Relaxed structures from a DFT study of F on O's site next to Si on Hf's site in HfSiO4 (I41/amd)

They can include metastable forms, forms that only their symmetry keeps from distorting, and reference structures, such as a clean host or a free molecule. Many lattices were held, and may come from another functional. Learned potentials proposed many of the starting structures, and made any amorphous part.

A supercell with the defect (1 F, 15 Hf, 63 O and 17 Si atoms, net moment 1 μB), relaxed in r2SCAN:
96
Lattice="-6.5812 -6.5812 -5.9708 -6.5812 6.5812 5.9708 -6.5812 6.5812 -5.9708" pbc="T T T"
O -13.165 0.321 -10.574
Si -13.151 1.648 -9.709
O -14.363 1.677 -8.594
O -11.93 1.687 -8.606
Hf -9.873 1.646 -8.185
O -9.86 -2.867 -7.795
O -9.88 -0.434 -7.791
O -16.463 3.733 -7.802
O -9.878 3.737 -7.796
O -13.162 3.74 -7.125
Si -9.878 -1.647 -6.715
Hf -13.158 1.649 -6.735
Si -16.463 4.945 -6.72
Si -9.875 4.947 -6.712
O -11.078 1.646 -6.284
O -8.648 1.637 -6.33
O -15.24 4.945 -5.653
O -8.669 -1.653 -5.63
O -11.091 -1.648 -5.637
O -17.66 4.931 -5.628
O -8.678 4.92 -5.625
O -11.094 4.95 -5.636
Hf -6.593 5.013 -5.259
Hf -6.598 -1.664 -5.178
Si -9.843 1.647 -5.237
Hf -13.17 4.93 -5.229
O -13.188 0.43 -4.799
O -6.574 0.434 -4.811
O -13.177 2.857 -4.82
O -6.573 2.868 -4.841
O -13.144 7.008 -4.815
O -6.614 -3.662 -4.723
O -9.811 0.428 -4.166
O -9.806 2.863 -4.167
O -9.809 7.018 -4.176
O -16.432 7.005 -4.136
Si -6.582 1.669 -3.76
Hf -9.888 -1.638 -3.728
Si -13.075 1.649 -3.741
Hf -16.481 4.927 -3.736
Hf -9.86 4.93 -3.734
Si -13.141 8.213 -3.726
O -7.809 -1.597 -3.292
O -5.36 -1.607 -3.298
O -14.395 4.942 -3.335
O -11.959 4.883 -3.297
O -7.823 4.872 -3.281
O -5.351 4.873 -3.283
O -11.822 1.679 -2.759
O -7.774 1.658 -2.66
O -5.369 1.661 -2.665
O -14.368 8.193 -2.665
O -11.921 8.186 -2.662
O -14.308 1.714 -2.612
Hf -9.839 1.644 -2.309
Hf -3.352 1.649 -2.283
Si -13.197 4.915 -2.25
Si -6.583 -1.626 -2.23
Si -6.586 4.925 -2.24
Hf -9.842 8.225 -2.236
O -9.898 -0.403 -1.81
O -3.271 -0.407 -1.813
O -9.904 3.686 -1.799
O -9.883 6.135 -1.836
O -6.573 -0.411 -1.156
O -13.329 3.653 -1.185
O -6.581 6.148 -1.163
O -13.148 10.248 -1.214
O -6.581 3.719 -1.139
O -13.157 6.091 -1.145
Si -13.647 1.962 -1.004
Hf -13.146 8.223 -0.754
Hf -6.561 1.653 -0.739
Si -9.891 4.924 -0.75
O -2.056 1.753 -0.383
O -8.639 1.639 -0.344
O -4.465 1.64 -0.346
O -11.07 8.21 -0.336
O -8.65 8.224 -0.337
F -11.013 1.64 -0.216
O -11.105 4.909 0.331
O -8.674 4.94 0.327
Si -3.264 1.665 0.745
Si -9.858 8.223 0.734
Si -9.753 1.642 0.804
Hf -6.59 4.937 0.753
O -6.564 2.848 1.166
O -9.835 2.866 1.831
O -3.275 2.868 1.82
O -9.851 7.019 1.83
O -9.854 9.428 1.824
Hf -9.866 4.94 2.242
O -7.801 4.921 2.637
O -5.378 4.955 2.649
Si -6.596 4.939 3.745
O -6.654 6.11 4.84

A supercell with the defect (1 F, 15 Hf, 63 O and 17 Si atoms, net moment 1 μB), relaxed in HSE06:
96
Lattice="-6.5812 -6.5812 -5.9708 -6.5812 6.5812 5.9708 -6.5812 6.5812 -5.9708" pbc="T T T"
O -13.171 0.321 -10.572
Si -13.154 1.647 -9.708
O -14.362 1.677 -8.589
O -11.934 1.685 -8.605
Hf -9.873 1.646 -8.183
O -9.861 -2.865 -7.797
O -9.878 -0.437 -7.792
O -16.462 3.737 -7.804
O -9.876 3.741 -7.796
O -13.159 3.744 -7.123
Si -9.876 -1.648 -6.715
Hf -13.159 1.649 -6.736
Si -16.461 4.948 -6.72
Si -9.874 4.949 -6.712
O -11.076 1.648 -6.288
O -8.652 1.638 -6.332
O -15.241 4.945 -5.652
O -8.67 -1.655 -5.628
O -11.087 -1.647 -5.635
O -17.655 4.932 -5.625
O -8.679 4.923 -5.623
O -11.09 4.951 -5.634
Hf -6.591 5.019 -5.261
Hf -6.596 -1.666 -5.174
Si -9.844 1.647 -5.239
Hf -13.168 4.93 -5.23
O -13.186 0.432 -4.8
O -6.575 0.435 -4.811
O -13.175 2.855 -4.823
O -6.573 2.864 -4.843
O -13.146 7.01 -4.817
O -6.619 -3.664 -4.724
O -9.813 0.432 -4.166
O -9.806 2.861 -4.167
O -9.81 7.022 -4.176
O -16.429 7.007 -4.131
Si -6.583 1.669 -3.761
Hf -9.887 -1.638 -3.729
Si -13.072 1.65 -3.742
Hf -16.481 4.928 -3.735
Hf -9.857 4.931 -3.734
Si -13.143 8.212 -3.725
O -7.804 -1.598 -3.294
O -5.361 -1.608 -3.3
O -14.393 4.941 -3.337
O -11.961 4.886 -3.3
O -7.822 4.873 -3.279
O -5.352 4.877 -3.284
O -11.82 1.681 -2.762
O -7.773 1.658 -2.659
O -5.373 1.659 -2.663
O -14.365 8.19 -2.662
O -11.923 8.185 -2.661
O -14.304 1.717 -2.611
Hf -9.839 1.646 -2.317
Hf -3.36 1.649 -2.285
Si -13.196 4.918 -2.252
Si -6.581 -1.626 -2.23
Si -6.585 4.925 -2.239
Hf -9.843 8.226 -2.235
O -9.897 -0.404 -1.813
O -3.272 -0.408 -1.815
O -9.903 3.688 -1.802
O -9.882 6.132 -1.837
O -6.572 -0.413 -1.154
O -13.329 3.655 -1.187
O -6.58 6.145 -1.159
O -13.147 10.239 -1.216
O -6.579 3.721 -1.137
O -13.155 6.086 -1.142
Si -13.657 1.975 -1.008
Hf -13.146 8.222 -0.753
Hf -6.566 1.653 -0.738
Si -9.89 4.923 -0.749
O -2.062 1.759 -0.388
O -8.644 1.64 -0.344
O -4.465 1.641 -0.347
O -11.068 8.21 -0.338
O -8.653 8.225 -0.338
F -11.015 1.645 -0.2
O -11.101 4.907 0.334
O -8.676 4.938 0.329
Si -3.267 1.667 0.745
Si -9.86 8.223 0.735
Si -9.752 1.643 0.809
Hf -6.588 4.937 0.753
O -6.568 2.844 1.165
O -9.829 2.864 1.839
O -3.276 2.866 1.822
O -9.853 7.022 1.832
O -9.858 9.426 1.826
Hf -9.863 4.939 2.243
O -7.797 4.922 2.635
O -5.378 4.949 2.644
Si -6.592 4.929 3.744
O -6.645 6.092 4.842

A supercell with the defect (1 F, 15 Hf, 63 O and 17 Si atoms, net moment 1 μB), relaxed in PBEsol:
96
Lattice="-6.5812 -6.5812 -5.9708 -6.5812 6.5812 5.9708 -6.5812 6.5812 -5.9708" pbc="T T T"
O -13.173 0.32 -10.592
Si -13.153 1.646 -9.708
O -14.366 1.674 -8.586
O -11.928 1.678 -8.599
Hf -9.874 1.647 -8.187
O -9.863 -2.87 -7.805
O -9.88 -0.433 -7.803
O -16.463 3.732 -7.813
O -9.878 3.733 -7.806
O -13.16 3.737 -7.118
Si -9.878 -1.648 -6.716
Hf -13.156 1.649 -6.736
Si -16.464 4.947 -6.721
Si -9.876 4.947 -6.714
O -11.08 1.647 -6.298
O -8.644 1.639 -6.337
O -8.668 -1.65 -5.621
O -11.093 -1.649 -5.627
O -17.666 4.938 -5.622
O -15.239 4.944 -5.643
O -8.675 4.92 -5.617
O -11.096 4.952 -5.626
Hf -6.597 -1.675 -5.189
Si -9.845 1.647 -5.239
Hf -13.169 4.932 -5.228
Hf -6.595 5.003 -5.248
O -6.57 2.867 -4.851
O -13.176 0.43 -4.816
O -6.571 0.429 -4.829
O -13.171 2.861 -4.832
O -13.147 7.009 -4.822
O -6.609 -3.66 -4.724
O -9.819 0.428 -4.156
O -9.815 2.864 -4.157
O -9.812 7.015 -4.163
O -16.429 7.003 -4.128
Si -6.577 1.662 -3.763
Hf -9.886 -1.639 -3.729
Si -13.077 1.649 -3.745
Hf -16.476 4.927 -3.736
Hf -9.866 4.931 -3.734
Si -13.143 8.218 -3.726
O -7.812 -1.595 -3.304
O -5.357 -1.605 -3.309
O -14.395 4.932 -3.344
O -11.957 4.88 -3.309
O -7.824 4.867 -3.295
O -5.352 4.875 -3.299
O -11.839 1.678 -2.723
O -7.776 1.655 -2.656
O -5.366 1.656 -2.655
O -14.37 8.203 -2.652
O -11.922 8.199 -2.651
O -14.321 1.698 -2.623
Hf -9.836 1.646 -2.309
Hf -3.341 1.649 -2.28
Si -6.583 -1.627 -2.233
Si -13.195 4.896 -2.245
Si -6.586 4.924 -2.241
Hf -9.841 8.227 -2.238
O -9.898 -0.398 -1.819
O -3.274 -0.407 -1.826
O -9.901 3.686 -1.812
O -9.881 6.139 -1.846
O -13.317 3.633 -1.171
O -6.581 6.149 -1.156
O -13.149 10.278 -1.189
O -6.574 -0.411 -1.146
O -6.578 3.715 -1.133
O -13.156 6.09 -1.141
Si -13.6 1.88 -1.006
Si -9.887 4.926 -0.75
Hf -13.145 8.225 -0.758
Hf -6.556 1.652 -0.742
O -8.638 1.642 -0.36
O -4.466 1.641 -0.353
O -2.052 1.727 -0.4
O -11.073 8.214 -0.35
O -8.647 8.225 -0.347
F -11.021 1.645 -0.224
O -11.102 4.91 0.341
O -8.668 4.939 0.335
Si -3.256 1.661 0.742
Si -9.86 8.224 0.733
Si -9.75 1.644 0.802
Hf -6.588 4.939 0.752
O -6.567 2.854 1.156
O -9.834 2.87 1.841
O -3.269 2.868 1.826
O -9.854 7.017 1.835
O -9.858 9.433 1.83
Hf -9.869 4.943 2.241
O -7.803 4.935 2.63
O -5.376 4.969 2.646
Si -6.598 4.966 3.749
O -6.668 6.159 4.847

A supercell with the defect (1 F, 15 Hf, 63 O and 17 Si atoms, net moment 1 μB), relaxed in RPBE:
96
Lattice="-6.5812 -6.5812 -5.9708 -6.5812 6.5812 5.9708 -6.5812 6.5812 -5.9708" pbc="T T T"
O -13.168 0.33 -10.6
Si -13.147 1.65 -9.712
O -14.366 1.67 -8.598
O -11.921 1.671 -8.609
Hf -9.872 1.646 -8.187
O -9.861 -2.875 -7.795
O -9.881 -0.431 -7.793
O -16.464 3.729 -7.804
O -9.88 3.729 -7.796
O -13.16 3.733 -7.13
Si -9.877 -1.65 -6.716
Hf -13.155 1.648 -6.74
Si -16.465 4.947 -6.721
Si -9.877 4.946 -6.714
O -11.083 1.647 -6.289
O -8.64 1.641 -6.325
O -15.236 4.942 -5.654
O -11.097 -1.653 -5.637
O -8.664 -1.647 -5.632
O -17.672 4.942 -5.633
O -8.671 4.919 -5.629
O -11.1 4.953 -5.636
Hf -6.596 -1.679 -5.193
Si -9.846 1.647 -5.238
Hf -13.17 4.932 -5.226
Hf -6.595 5.01 -5.247
O -13.172 0.426 -4.81
O -6.57 0.429 -4.824
O -13.169 2.863 -4.821
O -6.569 2.874 -4.842
O -13.146 7.006 -4.81
O -6.595 -3.646 -4.701
O -9.826 0.425 -4.164
O -9.823 2.867 -4.165
O -9.807 7.01 -4.174
O -16.426 6.999 -4.138
Si -6.578 1.663 -3.765
Hf -9.886 -1.641 -3.73
Si -13.077 1.647 -3.748
Hf -16.475 4.926 -3.735
Hf -9.87 4.933 -3.734
Si -13.141 8.22 -3.725
O -7.818 -1.586 -3.291
O -5.353 -1.593 -3.297
O -14.397 4.929 -3.332
O -11.954 4.875 -3.299
O -7.828 4.868 -3.286
O -5.35 4.875 -3.292
O -11.854 1.671 -2.71
O -7.781 1.655 -2.667
O -5.364 1.655 -2.665
O -14.37 8.208 -2.659
O -11.916 8.203 -2.661
O -14.327 1.681 -2.638
Hf -9.838 1.645 -2.308
Hf -3.34 1.647 -2.28
Si -6.584 -1.624 -2.233
Si -13.193 4.882 -2.239
Si -6.587 4.923 -2.242
Hf -9.838 8.226 -2.241
O -9.904 -0.393 -1.806
O -3.272 -0.405 -1.816
O -9.907 3.681 -1.8
O -9.884 6.142 -1.836
O -6.576 -0.407 -1.151
O -13.307 3.61 -1.182
O -13.156 6.089 -1.153
O -6.58 6.151 -1.167
O -13.149 10.297 -1.194
O -6.579 3.71 -1.144
Si -13.584 1.836 -1.033
Si -9.889 4.925 -0.75
Hf -13.144 8.228 -0.759
Hf -6.555 1.651 -0.74
O -8.642 1.642 -0.354
O -2.028 1.709 -0.392
O -4.461 1.642 -0.343
O -11.076 8.217 -0.341
O -8.642 8.224 -0.339
F -11.045 1.642 -0.203
O -11.105 4.91 0.332
O -8.663 4.939 0.322
Si -3.24 1.657 0.736
Si -9.859 8.224 0.732
Si -9.758 1.644 0.801
Hf -6.589 4.939 0.752
O -6.566 2.859 1.166
O -9.834 2.873 1.83
O -3.258 2.87 1.812
O -9.853 7.014 1.823
O -9.855 9.437 1.819
Hf -9.872 4.944 2.24
O -7.807 4.941 2.639
O -5.373 4.978 2.658
Si -6.6 4.985 3.75
O -6.674 6.198 4.828
